Computed values

[r²SCAN+rVV10//rev-vdW-DF2] the reaction CH2C(CH)C(CH2)O* + O* → CH2C(C)C(CH2)O* + OH* on Ru(10-11) (remark: the same calculation in rev-vdW-DF2 missed its lab check): activation barrier from the separately adsorbed reactants = 1.63 eV
[rev-vdW-DF2] reaction CHC(C)O* + O* → CC(C)O* + OH* on the Mo(111) surface (remark: this method missed its lab check): activation barrier from the separately adsorbed reactants = 1.84 eV
[optB88-vdW//rev-vdW-DF2] the reaction SiF* + H* → HF* + Si* on Rh(111) (remark: the same calculation in rev-vdW-DF2 missed its lab check): activation barrier from the separately adsorbed reactants = 2.32 eV